Calculated properties

monoclinic (NO)(SO3Cl) [P21/c]
functional: r2SCAN+rVV10
n-type DOS effective mass: 21 mₑ
300 K effective density of conduction-band states NC: 2.4e+21 cm⁻³
splitting between the lowest and second-lowest conduction bands: 0.00 eV
hole effective mass: 11 mₑ
hole DOS effective mass: 17 mₑ
NV (300 K): 1.8e+21 cm⁻³

ZrSi2-type LuGe2
functional: r²SCAN
average atomic basin volume of lutetium from Bader analysis: 14.8 Å^3
average atomic basin volume of germanium from Bader analysis: 22.5 Å^3

Zr5Co2Ge [I4/mcm]
functional: r²SCAN
average atomic basin volume of zirconium from Bader analysis: 16.7 Å^3
average atomic basin volume of cobalt from Bader analysis: 19.8 Å^3
average atomic basin volume of germanium from Bader analysis: 26.5 Å^3

C13H18N2O4 [P-1]
functional: r2SCAN+rVV10
energy above the hull (EAH): 116 meV atom⁻¹
cohesive energy (E_coh): 4.76 eV/atom
volumetric mass density: 1.33 g/cc

tetragonal FeRu4Ir4 [I4/mmm]
functional: r²SCAN
occupation n_3d per Fe atom: 6.5
mean energy of the filled iron 3d states measured from the Fermi level: -3.32 eV
occupation n_4d per Ru atom: 7.2
mean energy of the filled ruthenium 4d states measured from the Fermi level: -3.30 eV
occupation n_5d per Ir atom: 7.8
mean energy of the filled iridium 5d states measured from the Fermi level: -3.83 eV

orthorhombic Sc2Nb3Ge3 [Amm2]
functional: r²SCAN
electronic density of states at the Fermi level N(EF): 0.45 per eV per atom

orthorhombic Zr3Nb [Cmcm]
functional: r²SCAN
imaginary part of the interband dielectric function at 3 eV: 19
imaginary part of the interband dielectric function at 5 eV: 8.9

cubic Ni7Ge [Fm-3m]
functional: r2SCAN + spin-orbit coupling
μ₀M_spin: 0.51 T

BaNi2Ir [R3m]
functional: r²SCAN
real part ε1 of the complex permittivity for 633 nm light: -3.7
ε2 at 633 nm: 16

tetragonal TiCu5In2 [P4/mmm]
functional: r²SCAN
resistivity–mean free path product along the worst axis: 23.7 ×10⁻¹⁶ Ω m²

NbW4Ir5 [P4/mmm]
functional: r²SCAN
electronic density of states at the Fermi level N(EF): 0.48 per eV per atom

monoclinic ordered TiPtGe0.5Si0.5 [Pm]
functional: r2SCAN shifted to the HSE06 gap
computed absorption onset relative to the band gap: 0.85 eV
direct absorption onset at α = 10 μm⁻¹: 2.69 eV
absorption coefficient at 589 nm from direct transitions: 0.069 per μm
limiting efficiency of a 0.5-micrometre-thick solar cell based on the direct absorption spectrum: 9.4 %

Ba4LaIn5 [P4/mmm]
functional: r²SCAN
bulk modulus B0: 28 GPa

triclinic C24H38Si2 [P-1]
functional: r2SCAN+rVV10
energy above the hull (EAH): 80 meV atom⁻¹
cohesive energy (E_coh): 4.56 eV/atom
volumetric mass density: 1.19 g/cc

Rb3Mo2Cl9 [P63/mmc]
functional: r2SCAN+U+rVV10
n-type DOS effective mass: 4.3 mₑ
300 K effective density of conduction-band states NC: 2.2e+20 cm⁻³
separation between the lowest conduction band and the next one of the same spin: 0.00 eV
hole effective mass: 4.7 mₑ
hole DOS effective mass: 7.5 mₑ
NV (300 K): 5.1e+20 cm⁻³

orthorhombic MgCoNi [Amm2]
functional: r2SCAN + spin-orbit coupling
magnetic anisotropy energy density: 0.93 MJ/m³
magnetocrystalline anisotropy (MCA): 0.23 meV per magnetic atom
magnetocrystalline anisotropy field μ₀H_A: 3.9 T
dimensionless magnetic hardness (κ): 1.78
upper limit of the energy product: 73 kJ/m³
μ₀M_spin: 0.61 T

La5Bi [Cmmm]
functional: r²SCAN
occupation n_6p per Bi atom: 3.5
mean energy of the filled bismuth 6p states measured from the Fermi level: -2.74 eV

tetragonal Sc3Co2Ni [P4/mmm]
functional: r²SCAN
fractional change in magnetic moment per fractional change in volume: 2.00
bulk modulus (K): 106 GPa

Ag2Au4Ga [C2/m]
functional: r²SCAN
imaginary part of the interband dielectric function at 3 eV: 6.4
imaginary part of the interband dielectric function at 5 eV: 5.0

orthorhombic CsP7 [Pbcm]
functional: r2SCAN+rVV10
bulk modulus B0: 19 GPa

TlEuMnS3 [P21/m]
functional: r²SCAN
occupation n_3d per Mn atom: 5.3
mean energy of the filled manganese 3d states measured from the Fermi level: -3.42 eV
occupation n_3p per S atom: 4.7
mean energy of the filled sulfur 3p states measured from the Fermi level: -2.98 eV

FrTcO4 [I41/amd]
functional: r²SCAN
me* (∥ ab): 2.7 mₑ
me* along c: 6.7 mₑ

monoclinic Mg4IrGe [C2/c]
functional: r²SCAN
closest Mg–Ir contact distance: 2.62 Å
closest Mg–Ge contact distance: 2.74 Å

tetragonal Sr4SnTe5 [I4]
functional: r2SCAN+rVV10
barycentre of the filled part of the Te 5p band referenced to the valence band edge Ev: -1.61 eV

cubic TiNbMoCo [F-43m]
functional: r²SCAN
modulus of rigidity: 89.1 GPa
E-modulus: 230 GPa
negative ratio of transverse to axial strain: 0.29
volumetric mass density: 8.18 g/cc
bulk modulus (K): 186 GPa
universal elastic anisotropy (AU): 0.17

tetragonal CuZn4Ga [I4/mcm]
functional: r²SCAN
width of the hyperbolic frequency range: 0.00 eV
average interband ε₂ between 800 and 2500 nm: 60

trigonal RbTl3Cr2Cl9 [P-3m1]
functional: r2SCAN+U+rVV10
net magnetization: 0.19 T

orthorhombic ordered Pd7Sb0.5As0.5 [Amm2]
functional: r²SCAN
electronic density of states N(EF) with SO coupling: 0.82 per eV per atom

hexagonal NaC3O3N3H3Cl [P63/mmc]
functional: r²SCAN
band gap pressure coefficient: -3.2 meV/GPa
computed band gap volume deformation potential: 0.09 eV
computed direct-gap volume deformation potential aV: -0.11 eV
bulk modulus (K): 27.1 GPa

tetragonal BaCo4Sn6 [I-42m]
functional: r²SCAN
mean atomic volume: 19.9 Å^3/atom

monoclinic Mn2Fe [Cm]
functional: r²SCAN
electronic density of states at the Fermi level N(EF): 0.55 per eV per atom

tetragonal AuAlSe2 [P42/m]
functional: r2SCAN+rVV10
modulus of rigidity: 8.8 GPa
E-modulus: 22.9 GPa
negative ratio of transverse to axial strain: 0.29
volumetric mass density: 5.77 g/cc
bulk modulus (K): 17.3 GPa
universal elastic anisotropy (AU): 1.7